First-principles data

With DFT (PBEsol), we obtain for LaIrRhSb2 (100) [P4/nmm] (4.6 Å thick film) a surface energy of 0.84 J/m².
Calculations on the (100) surface of Ag2Al [P4/nmm] (7.1 Å film) with EAM (force field) yield a surface energy of 1.09 J/m².